Q: What does DFT (PBEsol) give for Mg4In3Sn (space group P4/mmm) (remark: doubtful)?
A: The mean density of states in a window of roughly ±0.2 eV centred on E_F is 0.412 states/eV per atom.

Task: estimate the LAK result for YHfFe2CGe2 (space group Cm) (at 7.5 GPa).
Answer: mean density of states in a window of roughly ±0.2 eV centred on E_F 0.427 states/eV per atom

Q: What does DFT (r2SCAN) give for the lanthanum iron carbide LaFeC2 (space group Cc)?
A: The mean density of states in a window of roughly ±0.2 eV centred on E_F is 0.395 states/eV per atom, the spin polarisation in the vicinity of the Fermi level is -28.53 % and the largest local magnetic moment (spin contribution) is 1.533 Bohr magnetons.

Task: estimate the WC result for the Mn-Rh-Pd-Ga compound MnRhPdGa (space group F-43m).
Answer: mean density of states in a window of roughly ±0.2 eV centred on E_F 0.567 states/eV per atom, average Fermi velocity 4.276 10⁵ m/s, spin polarisation in the vicinity of the Fermi level -25.76 % and largest local magnetic moment (spin contribution) 3.897 Bohr magnetons

Task: estimate the DFT (PBEsol) result for the hafnium boride Hf2B3 (space group Cmcm).
Answer: mean density of states in a window of roughly ±0.2 eV centred on E_F 0.324 states/eV per atom

Q: What does rMGGAC give for the potassium cobalt bromide KCoBr3 (space group P63/mmc) (non-spin-polarized)?
A: The mean density of states in a window of roughly ±0.2 eV centred on E_F is 0.999 states/eV per atom.

Q: What does rev-vdW-DF2 give for the lead cadmium telluride PbCdTe2 (space group Amm2)?
A: The mean density of states in a window of roughly ±0.2 eV centred on E_F is 0.217 states/eV per atom.

Task: estimate the DFT-LDA result for the Zr-Ti-Pd compound ZrTiPd2 (space group P4/mmm).
Answer: mean density of states in a window of roughly ±0.2 eV centred on E_F 0.921 states/eV per atom and average Fermi velocity 3.703 10⁵ m/s

Task: estimate the DFT (r2SCAN) result for the Rh-Cu-Ag compound RhCu4Ag4 (space group I4/mmm).
Answer: mean density of states in a window of roughly ±0.2 eV centred on E_F 0.346 states/eV per atom

Task: estimate the WC result for Nb5Ni (space group P4/mmm).
Answer: mean density of states in a window of roughly ±0.2 eV centred on E_F 1.220 states/eV per atom

Task: estimate the DFT (r2SCAN) result for the lanthanum samarium nitride LaSm3N4 (space group Pm-3m) (uniaxial [110] strain of -2.4%) (remark: doubtful: the average over energy may be far from the value at the Fermi level itself, and can even change the other way).
Answer: mean density of states in a window of roughly ±0.2 eV centred on E_F 0.457 states/eV per atom

Task: estimate the OFR2 result for HfZrI4Cl2 (space group C2) (-1% biaxial strain in the (001) plane) (remark: doubtful).
Answer: mean density of states in a window of roughly ±0.2 eV centred on E_F 0.428 states/eV per atom